First-principles data

r2SCAN predicts that a Ga vacancy near the interface of SiO2 on the polar faces of GaN (in GaN, 5.9 Å from interface 1 (GaN (0001), Ga face, against SiO2), 4 N neighbours) (remark: one site in one model; the defect moves or rebonds away from this site; not converged with the cell's size; an unsure charge correction; the same calculation in HSE06 missed its lab check) has an effective electron correlation energy, U_eff, of the defect in charge state +3 of 0.59 eV.